When the (101) surface of Ag2CuPS4 (I-4) (half a layer of Ag termination above S, from the bulk band edges) is calculated with r2SCAN, the electron affinity (EA) is 3.8 eV.

We ran r²SCAN+U on the (101) surface of RbMnF4·H2O (C2/c) (Rb termination above FH, from the bulk band edges) and found that its electron affinity (EA) is 3.8 eV.

We ran HSE06 on the (100) surface of monticellite (CaMgSiO4) (Pnma) (ending in Ca over 2 O, from the bulk band edges) and found that its electron affinity (EA) is -1.6 eV.

We ran HSE06 on the (10-1) surface of sodium orthothioborate (C2/c) (Na termination above S, from the bulk band edges) and found that its electron affinity (EA) is 1.8 eV.

When the (001) surface of Tb2Ti2O5S2 (I4/mmm) (S termination above Tb, from the bulk band edges) is calculated with HSE06 (remark: 4f levels left out), the electron affinity (EA) is 4.9 eV.

We ran r²SCAN+rVV10 on the (100) surface of Sr2CdAs2 (Cmc2_1) (Sr2CdAs2 termination above Sr2CdAs2, from the bulk band edges) and found that its electron affinity (EA) is 3.0 eV.

When the (0001) surface of CaFe2O(BO3)2 (R32) (half a layer of Ca termination above O3B, from the bulk band edges) is calculated with r²SCAN+U, the electron affinity (EA) is 1.6 eV.

When the (110) surface of nickel metavanadate (C2/c) (O (out of VO2) termination above VO (out of VO2) and O, from the bulk band edges) is calculated with HSE06, the electron affinity (EA) is 5.6 eV.

We ran r2SCAN on the (110) surface of BeZnSi2P4 (I-4) (ZnSiP2 termination above BeSiP2, from the bulk band edges) and found that its electron affinity (EA) is 4.1 eV.

We ran HSE06 on the (100) surface of half-Heusler TiIrSb (F-43m) (ending in TiSb over Ir, from the bulk band edges) and found that its electron affinity (EA) is 2.8 eV.

When the (011) surface of α-copper(II) orthovanadate (Cu termination above O, from the bulk band edges) is calculated with r2SCAN, the electron affinity (EA) is 5.5 eV.

We ran HSE06 on the (12-1) surface of BeAlSiO4(OH) (P2_1/c) (Be (out of BeO3) termination above 2 O, BeH, 3 O (out of BeO3) and O, from the bulk band edges) and found that its electron affinity (EA) is 1.2 eV.

We ran r2SCAN on the (010) surface of Li2MgBr4 (Cmmm) (ending in MgBr2 over Br, from the bulk band edges) and found that its electron affinity (EA) is 1.8 eV.

We ran r²SCAN+U+rVV10 on the (001) surface of CoC2O4·2H2O (C2/c) (ending in 2 O over CH2, pattern: 1 of 2 that end so, from the bulk band edges) and found that its electron affinity (EA) is 4.7 eV.

We ran r2SCAN on the (011) surface of LiB13C2 (Imma) (Li termination above 2 B, from the bulk band edges) and found that its electron affinity (EA) is 1.8 eV.

We ran HSE06 on the (011) surface of BaO3 (Aea2) (half a layer of O termination above Ba, from the bulk band edges) and found that its electron affinity (EA) is 0.1 eV.

We ran r2SCAN on the (001) surface of MgZr2O5 (Cmcm) (MgO termination above O, from the bulk band edges) and found that its electron affinity (EA) is 1.1 eV.

We ran r2SCAN on the (103) surface of Cu2CdGeS4 (I-42m) (ending in S over Ge, from the bulk band edges) and found that its electron affinity (EA) is 4.6 eV.

We ran r2SCAN on the (010) surface of monoclinic bismuth titanate (2 O termination above 2 O and O, from the bulk band edges) and found that its electron affinity (EA) is 3.9 eV.

When the (11-23) surface of huntite-type samarium ferroborate (O termination above 2 O and B, from the bulk band edges) is calculated with r²SCAN+U (remark: 4f levels left out), the electron affinity (EA) is 4.2 eV.

When the (010) surface of Tl2Au2P2Se6 (C2/m) (ending in 2 Se (out of AuSe2) over Au (out of AuSe2) and Tl2P2Se2, from the bulk band edges) is calculated with r²SCAN+rVV10, the electron affinity (EA) is 4.4 eV.

We ran HSE06 on the (100) surface of KBaPO4 (Pnma) (ending in Ba over O, from the bulk band edges) and found that its electron affinity (EA) is -1.9 eV.

We ran HSE06 on the (110) surface of MgGa2SnN4 (I-42m) (Ga2N2 termination above MgSnN2, from the bulk band edges) and found that its electron affinity (EA) is 4.5 eV.

We ran HSE06 on the (130) surface of Al2Te2Se (Imm2) (Al termination above Te, from the bulk band edges) and found that its electron affinity (EA) is 4.1 eV.

When the (100) surface of Ba4Mg(CN2)4F2 (P2_1/c) (N termination above C, from the bulk band edges) is calculated with r2SCAN, the electron affinity (EA) is 1.7 eV.

When the (10-10) surface of Ba3Si6O9N4 (P3) (Si termination above N, from the bulk band edges) is calculated with HSE06, the electron affinity (EA) is 0.5 eV.

When the (100) surface of La2TiVN5 (Cmc2_1) (La2TiVN5 termination above La2TiVN5, from the bulk band edges) is calculated with HSE06, the electron affinity (EA) is 2.1 eV.

We ran r²SCAN+rVV10 on the (010) surface of Na2Ir(OH)6 (P-1) (H termination above O, from the bulk band edges) and found that its electron affinity (EA) is 3.1 eV.

When the (011) surface of Si2NCl5 (P2_1/c) (Cl termination above Cl, Cl, Cl and Si2Cl, from the bulk band edges) is calculated with r²SCAN+rVV10, the electron affinity (EA) is 1.9 eV.

We ran r²SCAN+U on the (01-1) surface of Zr2MoO6 (P-1) (O termination above O and Zr2MoO2, from the bulk band edges) and found that its electron affinity (EA) is 4.8 eV.

When the (001) surface of Rb2CrO4 (Pnma) (ending in Rb over 2 O, from the bulk band edges) is calculated with r2SCAN, the electron affinity (EA) is 2.2 eV.

We ran HSE06 on the (01-1) surface of C18H36La2O18S6 (P-1) (H (out of CH2) termination above H (out of H2S), half a layer of H, HS (out of H2S), O, CH (out of CH2) and CO, from the bulk band edges) and found that its electron affinity (EA) is 0.9 eV.